DFT results

Task: estimate the PBEsol result for AuCuO (Cmme).
Answer: isotropic shear modulus μ (Hill approximation) 3.68 GPa, Young's modulus (Voigt–Reuss–Hill average) 10.93 GPa, VRH Poisson's ratio 0.485, longitudinal sound speed in the polycrystalline material 3.497 km/s, polycrystalline shear wave velocity 0.597 km/s and Debye temperature from elastic constants 82.73 K